First-principles data

DFT (r2SCAN) run on CuPt₃Ca₂As₄ in P4̄m2, #115 finished: free-carrier plasma frequency = 4.07 eV, r.m.s. Fermi speed = 6.95 ×10⁵ m/s, product of electrical resistivity ρ and carrier mean free path λ = 21.4 ×10⁻¹⁶ Ω m², minimum plasma frequency = 3.03 eV, maximum Drude plasma frequency = 4.50 eV, best-axis ρλ = 17.4 ×10⁻¹⁶ Ω m²
DFT (r2SCAN) run on ZrSrP₂ in R3̄m, #166 finished: free-carrier plasma frequency = 1.72 eV, r.m.s. Fermi speed = 5.15 ×10⁵ m/s, product of electrical resistivity ρ and carrier mean free path λ = 86.6 ×10⁻¹⁶ Ω m², minimum plasma frequency = 1.50 eV, maximum Drude plasma frequency = 1.83 eV, best-axis ρλ = 78.5 ×10⁻¹⁶ Ω m²
DFT (r2SCAN) run on Ag₂Pt₂Ca₇ in Imm2, #44 finished: free-carrier plasma frequency = 3.16 eV, r.m.s. Fermi speed = 4.68 ×10⁵ m/s, product of electrical resistivity ρ and carrier mean free path λ = 24.6 ×10⁻¹⁶ Ω m², minimum plasma frequency = 3.09 eV, maximum Drude plasma frequency = 3.27 eV, best-axis ρλ = 24.1 ×10⁻¹⁶ Ω m²
DFT (r2SCAN) run on PtPd₅Ba₈ in I4̄, #82 finished: free-carrier plasma frequency = 1.84 eV, r.m.s. Fermi speed = 3.44 ×10⁵ m/s, product of electrical resistivity ρ and carrier mean free path λ = 54.8 ×10⁻¹⁶ Ω m², minimum plasma frequency = 1.84 eV, maximum Drude plasma frequency = 1.85 eV, best-axis ρλ = 53.9 ×10⁻¹⁶ Ω m²
DFT (r2SCAN) run on RhNb3S6 in P-1 finished: free-carrier plasma frequency = 1.38 eV, r.m.s. Fermi speed = 2.38 ×10⁵ m/s, product of electrical resistivity ρ and carrier mean free path λ = 65.7 ×10⁻¹⁶ Ω m², minimum plasma frequency = 1.11 eV, maximum Drude plasma frequency = 1.69 eV, best-axis ρλ = 46.4 ×10⁻¹⁶ Ω m²
DFT (r2SCAN) run on AuAg₂Ba₂ in C2/m, #12 finished: free-carrier plasma frequency = 2.68 eV, r.m.s. Fermi speed = 3.73 ×10⁵ m/s, product of electrical resistivity ρ and carrier mean free path λ = 29.2 ×10⁻¹⁶ Ω m², minimum plasma frequency = 2.43 eV, maximum Drude plasma frequency = 2.99 eV, best-axis ρλ = 24.8 ×10⁻¹⁶ Ω m²
DFT (r2SCAN) run on Ti4NbIr5 in P4/mmm finished: free-carrier plasma frequency = 4.64 eV, r.m.s. Fermi speed = 4.18 ×10⁵ m/s, product of electrical resistivity ρ and carrier mean free path λ = 11.2 ×10⁻¹⁶ Ω m², minimum plasma frequency = 3.71 eV, maximum Drude plasma frequency = 5.04 eV, best-axis ρλ = 9.43 ×10⁻¹⁶ Ω m²
DFT (r2SCAN) run on In₂AgY₃ in P3̄m1, #164 finished: free-carrier plasma frequency = 2.27 eV, r.m.s. Fermi speed = 2.88 ×10⁵ m/s, product of electrical resistivity ρ and carrier mean free path λ = 30.6 ×10⁻¹⁶ Ω m², minimum plasma frequency = 2.09 eV, maximum Drude plasma frequency = 2.35 eV, best-axis ρλ = 28.5 ×10⁻¹⁶ Ω m²
DFT (r2SCAN) run on In₃Cu₈Mg in P3m1, #156 finished: free-carrier plasma frequency = 4.79 eV, r.m.s. Fermi speed = 7.20 ×10⁵ m/s, product of electrical resistivity ρ and carrier mean free path λ = 17.2 ×10⁻¹⁶ Ω m², minimum plasma frequency = 3.46 eV, maximum Drude plasma frequency = 5.33 eV, best-axis ρλ = 14.9 ×10⁻¹⁶ Ω m²
DFT (r2SCAN) run on SnTl₅Ca₆ in Cmmm, #65 finished: free-carrier plasma frequency = 5.26 eV, r.m.s. Fermi speed = 8.20 ×10⁵ m/s, product of electrical resistivity ρ and carrier mean free path λ = 15.3 ×10⁻¹⁶ Ω m², minimum plasma frequency = 4.33 eV, maximum Drude plasma frequency = 5.72 eV, best-axis ρλ = 13.0 ×10⁻¹⁶ Ω m²
r2SCAN+rVV10 run on Bi₂GaY₆ in P6̄2m, #189 finished: free-carrier plasma frequency = 1.52 eV, r.m.s. Fermi speed = 1.78 ×10⁵ m/s, product of electrical resistivity ρ and carrier mean free path λ = 47.0 ×10⁻¹⁶ Ω m², minimum plasma frequency = 1.10 eV, maximum Drude plasma frequency = 2.13 eV, best-axis ρλ = 28.0 ×10⁻¹⁶ Ω m²
DFT (r2SCAN) run on GaRuU in P6̄2m, #189 finished: free-carrier plasma frequency = 2.47 eV, r.m.s. Fermi speed = 2.16 ×10⁵ m/s, product of electrical resistivity ρ and carrier mean free path λ = 20.2 ×10⁻¹⁶ Ω m², minimum plasma frequency = 2.43 eV, maximum Drude plasma frequency = 2.55 eV, best-axis ρλ = 16.3 ×10⁻¹⁶ Ω m²
DFT (r2SCAN) run on BiZn₃Au₄Sr₂ in P4̄m2, #115 finished: free-carrier plasma frequency = 4.20 eV, r.m.s. Fermi speed = 6.32 ×10⁵ m/s, product of electrical resistivity ρ and carrier mean free path λ = 18.8 ×10⁻¹⁶ Ω m², minimum plasma frequency = 2.67 eV, maximum Drude plasma frequency = 4.78 eV, best-axis ρλ = 14.8 ×10⁻¹⁶ Ω m²
DFT (r2SCAN) run on Sn₂Al₂Au₇ in P1̄, #2 finished: free-carrier plasma frequency = 5.51 eV, r.m.s. Fermi speed = 8.37 ×10⁵ m/s, product of electrical resistivity ρ and carrier mean free path λ = 14.4 ×10⁻¹⁶ Ω m², minimum plasma frequency = 4.83 eV, maximum Drude plasma frequency = 6.22 eV, best-axis ρλ = 11.8 ×10⁻¹⁶ Ω m²
r2SCAN+rVV10 run on BiRhBa₃ in Pm3̄m, #221 finished: free-carrier plasma frequency = 1.98 eV, r.m.s. Fermi speed = 5.47 ×10⁵ m/s, product of electrical resistivity ρ and carrier mean free path λ = 70.1 ×10⁻¹⁶ Ω m²
DFT (r2SCAN) run on ZrLi₂As₂ in P3̄m1, #164 finished: free-carrier plasma frequency = 1.03 eV, r.m.s. Fermi speed = 3.76 ×10⁵ m/s, product of electrical resistivity ρ and carrier mean free path λ = 198 ×10⁻¹⁶ Ω m², minimum plasma frequency = 0.52 eV, maximum Drude plasma frequency = 1.20 eV, best-axis ρλ = 153 ×10⁻¹⁶ Ω m²
DFT (r2SCAN) run on SnFe₂CrC in C2/m, #12 finished: free-carrier plasma frequency = 2.44 eV, r.m.s. Fermi speed = 2.69 ×10⁵ m/s, product of electrical resistivity ρ and carrier mean free path λ = 23.4 ×10⁻¹⁶ Ω m², minimum plasma frequency = 2.01 eV, maximum Drude plasma frequency = 2.70 eV, best-axis ρλ = 17.8 ×10⁻¹⁶ Ω m²
DFT (r2SCAN) run on FeIr4Al5 in P4/mmm finished: free-carrier plasma frequency = 4.50 eV, r.m.s. Fermi speed = 8.30 ×10⁵ m/s, product of electrical resistivity ρ and carrier mean free path λ = 21.4 ×10⁻¹⁶ Ω m², minimum plasma frequency = 3.49 eV, maximum Drude plasma frequency = 4.93 eV, best-axis ρλ = 17.9 ×10⁻¹⁶ Ω m²
DFT (r2SCAN) run on In₃IrSc₃Si₂ in P6̄2m, #189 finished: free-carrier plasma frequency = 2.84 eV, r.m.s. Fermi speed = 4.77 ×10⁵ m/s, product of electrical resistivity ρ and carrier mean free path λ = 30.0 ×10⁻¹⁶ Ω m², minimum plasma frequency = 2.78 eV, maximum Drude plasma frequency = 2.96 eV, best-axis ρλ = 23.3 ×10⁻¹⁶ Ω m²
DFT (r2SCAN) run on GaAg₄ in Fdd2, #43 finished: free-carrier plasma frequency = 6.19 eV, r.m.s. Fermi speed = 10.2 ×10⁵ m/s, product of electrical resistivity ρ and carrier mean free path λ = 13.8 ×10⁻¹⁶ Ω m², minimum plasma frequency = 5.82 eV, maximum Drude plasma frequency = 6.43 eV, best-axis ρλ = 12.7 ×10⁻¹⁶ Ω m²
DFT (r2SCAN) run on SrRh2Ge in Cmcm finished: free-carrier plasma frequency = 1.70 eV, r.m.s. Fermi speed = 3.42 ×10⁵ m/s, product of electrical resistivity ρ and carrier mean free path λ = 64.3 ×10⁻¹⁶ Ω m², minimum plasma frequency = 1.40 eV, maximum Drude plasma frequency = 1.85 eV, best-axis ρλ = 54.9 ×10⁻¹⁶ Ω m²
DFT (r2SCAN) run on Pd5Au6Bi in Immm finished: free-carrier plasma frequency = 3.81 eV, r.m.s. Fermi speed = 5.50 ×10⁵ m/s, product of electrical resistivity ρ and carrier mean free path λ = 19.9 ×10⁻¹⁶ Ω m², minimum plasma frequency = 3.74 eV, maximum Drude plasma frequency = 3.91 eV, best-axis ρλ = 19.0 ×10⁻¹⁶ Ω m²
DFT (r2SCAN) run on ScMn5Al7 in Imm2 finished: free-carrier plasma frequency = 1.55 eV, r.m.s. Fermi speed = 1.63 ×10⁵ m/s, product of electrical resistivity ρ and carrier mean free path λ = 37.3 ×10⁻¹⁶ Ω m², minimum plasma frequency = 1.34 eV, maximum Drude plasma frequency = 1.69 eV, best-axis ρλ = 30.3 ×10⁻¹⁶ Ω m²
DFT (r2SCAN) run on Sc2Cr2Ge2C in C2/m finished: free-carrier plasma frequency = 2.07 eV, r.m.s. Fermi speed = 2.60 ×10⁵ m/s, product of electrical resistivity ρ and carrier mean free path λ = 31.1 ×10⁻¹⁶ Ω m², minimum plasma frequency = 1.46 eV, maximum Drude plasma frequency = 2.70 eV, best-axis ρλ = 18.5 ×10⁻¹⁶ Ω m²
DFT (r2SCAN) run on Sn₃AgPd₄Ba₂ in P4̄m2, #115 finished: free-carrier plasma frequency = 4.15 eV, r.m.s. Fermi speed = 5.45 ×10⁵ m/s, product of electrical resistivity ρ and carrier mean free path λ = 16.1 ×10⁻¹⁶ Ω m², minimum plasma frequency = 2.80 eV, maximum Drude plasma frequency = 4.68 eV, best-axis ρλ = 12.6 ×10⁻¹⁶ Ω m²
r2SCAN+rVV10 run on MnCoCuSe₃ in P2₁/m, #11 finished: free-carrier plasma frequency = 1.87 eV, r.m.s. Fermi speed = 2.88 ×10⁵ m/s, product of electrical resistivity ρ and carrier mean free path λ = 44.0 ×10⁻¹⁶ Ω m², minimum plasma frequency = 0.76 eV, maximum Drude plasma frequency = 2.92 eV, best-axis ρλ = 19.4 ×10⁻¹⁶ Ω m²
DFT (r2SCAN) run on Au₂Cu₃Sc₄ in C2/m, #12 finished: free-carrier plasma frequency = 3.59 eV, r.m.s. Fermi speed = 3.94 ×10⁵ m/s, product of electrical resistivity ρ and carrier mean free path λ = 16.2 ×10⁻¹⁶ Ω m², minimum plasma frequency = 3.19 eV, maximum Drude plasma frequency = 4.14 eV, best-axis ρλ = 12.4 ×10⁻¹⁶ Ω m²
DFT (r2SCAN) run on Rh₅B₂ in C2/c, #15 finished: free-carrier plasma frequency = 2.69 eV, r.m.s. Fermi speed = 1.82 ×10⁵ m/s, product of electrical resistivity ρ and carrier mean free path λ = 13.6 ×10⁻¹⁶ Ω m², minimum plasma frequency = 2.49 eV, maximum Drude plasma frequency = 2.94 eV, best-axis ρλ = 11.8 ×10⁻¹⁶ Ω m²
DFT (r2SCAN) run on Sn₄Cu₃PdSr₂ in P4̄m2, #115 finished: free-carrier plasma frequency = 5.12 eV, r.m.s. Fermi speed = 7.38 ×10⁵ m/s, product of electrical resistivity ρ and carrier mean free path λ = 14.4 ×10⁻¹⁶ Ω m², minimum plasma frequency = 3.19 eV, maximum Drude plasma frequency = 5.85 eV, best-axis ρλ = 11.2 ×10⁻¹⁶ Ω m²
DFT (r2SCAN) run on LaBN in Cmcm, #63 finished: free-carrier plasma frequency = 4.31 eV, r.m.s. Fermi speed = 6.10 ×10⁵ m/s, product of electrical resistivity ρ and carrier mean free path λ = 16.8 ×10⁻¹⁶ Ω m², minimum plasma frequency = 2.54 eV, maximum Drude plasma frequency = 5.66 eV, best-axis ρλ = 9.99 ×10⁻¹⁶ Ω m²
DFT (r2SCAN) run on Sr2Ir2CuSi3 in Amm2 finished: free-carrier plasma frequency = 2.90 eV, r.m.s. Fermi speed = 3.81 ×10⁵ m/s, product of electrical resistivity ρ and carrier mean free path λ = 24.6 ×10⁻¹⁶ Ω m², minimum plasma frequency = 2.78 eV, maximum Drude plasma frequency = 3.06 eV, best-axis ρλ = 22.4 ×10⁻¹⁶ Ω m²
DFT (r2SCAN) run on Co₆MoV in P6̄m2, #187 finished: free-carrier plasma frequency = 2.83 eV, r.m.s. Fermi speed = 3.47 ×10⁵ m/s, product of electrical resistivity ρ and carrier mean free path λ = 25.8 ×10⁻¹⁶ Ω m², minimum plasma frequency = 2.65 eV, maximum Drude plasma frequency = 3.17 eV, best-axis ρλ = 19.0 ×10⁻¹⁶ Ω m²